We ran r2SCAN+U on vanadium(IV) oxide (No. 87) (600 K) and found that its κph is 5.7 W/mK, its κL (isotopically pure) is 5.7 W/mK, its polycrystalline lattice thermal conductivity (100 nm grain size) is 4.1 W/mK, its phonon thermal diffusivity Dph is 1.8 mm²/s, its constant-volume heat capacity is 3.14 MJ/(m³ K) and its heat-capacity-weighted anharmonic linewidth-to-frequency ratio in percent is 5.0.
We ran r2SCAN+rVV10 on HfAg₂Cs₂S₄ (No. 21) (300 K) and found that its phononic part of the thermal conductivity for heat flow along the crystallographic a axis is 0.72 W/mK, its κL,b is 0.46 W/mK and its lattice thermal conductivity along the c axis is 0.86 W/mK.